Calculated properties

compound, space group, system, theory, remark, energy of substitution [eV]
ordered CuIn0.5Ga0.5Te2, I-42m, "In-site Cd, substitution level 1/4", SCAN, doubtful: it includes the strain energy of another functional's geometry, 0.13
Mg3Ir3ZnGa2, P-62m, "Ir-site Pt, substitution level 1/9", rMS-RPBEl, doubtful: it includes the strain energy of another functional's geometry, -0.71
Mo3S4, R-3, "I substituting for S (4-fold site), 1 in 16", r2SCAN meta-GGA, -, 0.95
Ba2LaTaO6, R-3, "Ba-site Hf, substitution level 1/8", MACE-MPA-0 (machine-learned potential), -, 1.47
hexagonal Ga2S3, P61, "Mn substituting for Ga (site 1 of 2), 1 in 12", DFT (PBEsol), -, 1.24
Y2RuNi, P4/mmm, "Y-site La, substitution level 1/16", r2SCAN+rVV10+SOC, -, 0.50
3R-AgInO2, -, "In-site Ir, substitution level 1/7", DFT-LDA, doubtful: it includes the strain energy of another functional's geometry, 2.65
ordered Mg0.25Zn0.75Se0.5Te0.5, P3m1, "Zn-site Fe (next to 1 Se and 3 Te), substitution level 1/12", DFT (PBEsol), -, 1.73
ordered PtS0.6SeTe0.4, P3m1, "S-site As (site 3 of 3), substitution level 1/9", rVV10, -, 0.28
NaVO2F2, P21, "Na-site Pb, substitution level 1/4", r2SCAN meta-GGA, -, 1.62
La2PtCu3, Fmmm, "Pt-site Ag, substitution level 1/6", r2SCAN+SOC, doubtful: it includes the strain energy of another functional's geometry, 1.68
Fr4AuBr3, Cmmm, "Au-site Ag, substitution level 1/4", DFT (PBEsol), -, 0.77